First-principles data

With DFT-r2SCAN, we obtain for a neutral Si_Ge center in NiCoGeSi (#31) (32-atom cell, from the pure elements) (remark: doubtful: it includes the strain energy of another functional's geometry) an energy of formation of -0.57 eV.

With DFT (LDA), we obtain for a (100) slab of Cu₄Ni (#12) (10.7 Å film) a work function of 4.99 eV.

Calculations on an Al_Mo center (site 4 of 4) in Mo₂S₂SeTe (#156) (1 in 12) with DFT (LDA) (remark: doubtful) yield a total magnetic moment per cell of 0.125 Bohr magnetons and a maximum local spin moment of 0.118 Bohr magnetons.

Calculations on the (110) surface of Li2AgSn (Fm-3m) (4.6 Å film) with DFT-PBE yield a γ_surf of 0.49 J/m².